Simulation summary

| crystal | symmetry | system | theory | result |
|---|---|---|---|---|
| Cd4SSeTe2 | Pm | +1% uniaxial strain along [010] | DFT-PBE | a-axis lattice constant 7.303 Å; length of lattice vector b 4.514 Å; lattice constant c 7.707 Å; crystal density 5.333 g/cm3; mean distance to the closest neighbouring atom 2.670 Å; shortest center-to-vertex distance in the Te coordination polyhedron 2.800 Å |
| Sc4Pt5Ni2Ge2 | Pbam | - | DFT-PBE | a-axis lattice constant 6.379 Å; length of lattice vector b 16.41 Å; lattice constant c 4.049 Å |